Q: What does transition-state theory on optB88-vdW//r2SCAN+rVV10 give for the reaction MoCl5 → MoCl4* + Cl* at a full inhibitor layer of bis(dimethylamino)dimethylsilane (bound by SiMe2(NMe2)2 + H* → SiC4H12N* + C2H7N; 2.0 per nm²) on a-MoO₃ with 4.1 OH/nm² (Mo native oxide model) (lateral cell area 1.46 nm², under 10 Pa of gas) (remark: not checked against measurements; a structure isn't fully relaxed; an unconfirmed saddle; one patch of a glass that a learned potential made; with estimated vibrations)?
A: The log k (base 10, k in s⁻¹) for the surface reaction from the adsorbed state at 400 °C is 13.0.